Calculated properties

## orthorhombic CrCoMgS4 (No. 74), Bi incorporated on the S sublattice (next to 2 Co, 1 Cr and 1 Mg), substituted fraction x = 1/16
r²SCAN results
substitutional energy: 2.9 eV

## black P (Cmce), Br substituting for P, 1 in 24
N12 results
remark: doubtful: it includes the strain energy of another functional's geometry
substitutional energy: 2.4 eV

## cubic Co8N (No. 225), C incorporated on the N sublattice, substituted fraction x = 1/4
r²SCAN results
substitutional energy: 0.5 eV

## MgAgSb (I-4c2), Bi substituting for Sb, 1 in 8
PET-OMAD-S (machine-learned potential) results
substitutional energy: 0.3 eV